{"compound": "non-crystalline Al2O3 carrying 7.2 fluorine atoms per nm² of surface", "system": "surface Al atom (bonded to F and 4 O, and to Cl of the adsorbate; 1.9 Å below the adsorbate-free surface's top heavy atom) beside intact adsorbed SiHCl3, surface coverage 0.90 nm⁻²", "method": "r2SCAN ΔSCF on r2SCAN+rVV10 geometries", "remark": "its lab check passed, but had no case like this; one small patch, and a learned potential made the glass; the surface is metastable, as it has a lower form; its calibration, in a metal, may not carry over; at best metastable, as a reacted form is lower", "Al 2p3/2 core ionization energy (relative to the vacuum level of the surface with no adsorbate, calibrated using one experimental peak) [eV]": 81.93}